TiNbC in No. 160 was studied in DFT-PBE, where its calculated bandgap energy equals 0.00 eV. Within DFT-PBEsol, cubic magnesium silicide ((001) plane strained biaxially by -1.5%) is found to have a lowest Γ-point phonon frequency excluding acoustic modes (imaginary reported as negative) of 256.3 cm⁻¹.